First-principles data

1. orthorhombic TiMnAl (No. 63): DFT (r2SCAN) net spin moment 0.6 μ_B/atom
2. rhombohedral PbY2Te4 (No. 166): r2SCAN+rVV10 net spin moment 0.0 μ_B/atom
3. FeB2 (Cmcm): DFT (r2SCAN) net spin moment 0.0 μ_B/atom
4. triclinic MgHgGeSiAsP3 (No. 1): r2SCAN+rVV10 net spin moment 0.0 μ_B/atom
5. orthorhombic K2BaAu4 (No. 71): DFT (r2SCAN) net spin moment 0.0 μ_B/atom
6. rhombohedral Ta2Co3Si (No. 166): DFT (r2SCAN) (remark: the magnetic order is undecided) net spin moment 0.2 μ_B/atom
7. orthorhombic Hf2TiO6 (No. 60): DFT (r2SCAN) net spin moment 0.0 μ_B/atom
8. monoclinic Al5O6 (No. 11): DFT (r2SCAN) net spin moment 0.0 μ_B/atom